{"formula": "C20H12FeN8Pt", "sg": "P-1", "case": "mobile electrons", "xc": "r²SCAN+SOC", "remark": "The undoped crystal's own electrons and holes change the coefficient by 10 μV/K or more up to 10¹⁸ per cm³ at 900 K, and the second set's often at heavier doping and lower temperature too. Those values hang on the gap, and on giving electrons and holes the same relaxation time. r2SCAN usually makes a gap too narrow. HSE06 gives these bands a gap of 2.79 eV; The electrons are so heavy that they may hop rather than move in bands, which the calculation assumes", "Seebeck coefficient at 300 K (doping 1e+18 per cm³) [μV/K]": -740, "Seebeck coefficient at 300 K (doping 1e+19 per cm³) [μV/K]": -542, "Seebeck coefficient at 300 K (doping 1e+20 per cm³) [μV/K]": -342, "Seebeck coefficient at 300 K (doping 1e+21 per cm³) [μV/K]": -128}
{"formula": "Mg2Cd3Se5", "sg": "I-4m2", "case": "holes", "xc": "r²SCAN+SOC", "Seebeck coefficient at 300 K (doping 1e+18 per cm³) [μV/K]": 519, "Seebeck coefficient at 300 K (doping 1e+19 per cm³) [μV/K]": 327, "Seebeck coefficient at 300 K (doping 1e+20 per cm³) [μV/K]": 161, "Seebeck coefficient at 300 K (doping 1e+21 per cm³) [μV/K]": 52}